{"formula": "tetragonal BaCuZnAs2", "sg": "I-4m2", "xc": "WC", "density of states within about 0.2 eV of the Fermi level [states/eV per atom]": 0.403}
{"formula": "cubic CuAgZn2", "sg": "Fm-3m", "case": "at the lattice parameters of PdAgZn2", "xc": "revTPSS", "density of states within about 0.2 eV of the Fermi level [states/eV per atom]": 0.245, "mean Fermi velocity [10⁵ m/s]": 13.86}
{"formula": "tetragonal TiGe", "sg": "P4/mmm", "xc": "hybrid DFT (HSE06)", "density of states within about 0.2 eV of the Fermi level [states/eV per atom]": 0.398}
{"formula": "Ni3B", "sg": "R-3c", "xc": "DFT (PBEsol)", "density of states within about 0.2 eV of the Fermi level [states/eV per atom]": 0.445, "shear modulus (Hill average) [GPa]": 57.40, "Young's modulus (Hill average) [GPa]": 158.3, "elastic constant C11 [GPa]": 298.1, "elastic constant C12 [GPa]": 200.1, "elastic constant C13 [GPa]": 175.9}
{"formula": "orthorhombic SrAgIn", "sg": "Imm2", "case": "(001) plane strained biaxially by -1.5%", "xc": "hybrid DFT (HSE06)", "density of states within about 0.2 eV of the Fermi level [states/eV per atom]": 0.468, "energy relative to the unstrained cell [meV/atom]": 2.881, "mean in-plane stress, positive in tension [GPa]": -0.987}
{"formula": "tetragonal LaRu2SiAs", "sg": "I4mm", "case": "at 4 GPa", "xc": "rev-vdW-DF2", "density of states within about 0.2 eV of the Fermi level [states/eV per atom]": 0.425}
{"formula": "trigonal VWSe2Te2", "sg": "P3m1", "xc": "rVV10", "density of states within about 0.2 eV of the Fermi level [states/eV per atom]": 0.212, "spin polarisation near the Fermi level [%]": -63.99, "shear modulus (Hill average) [GPa]": 24.20, "Young's modulus (Hill average) [GPa]": 60.98, "elastic constant C11 [GPa]": 126.7, "elastic constant C12 [GPa]": 33.56}
{"formula": "monoclinic ordered Nb2CSe0.5S0.5Te", "sg": "Cm", "case": "(100) plane strained biaxially by +0.5%", "xc": "optPBE-vdW", "density of states within about 0.2 eV of the Fermi level [states/eV per atom]": 0.182}